DFT results

[DFT (r2SCAN)] ordered Hf0.5Zr0.5Si, (001) thin film, about 12 Å thick (on the ordered crystal's own axes), with Ti for the outermost Zr: vacuum work function = 3.39 eV
[rev-vdW-DF2] Br6 Fe1 Ni2 (C2/m, No. 12), nanosheet, 1 layer: vacuum work function = 5.51 eV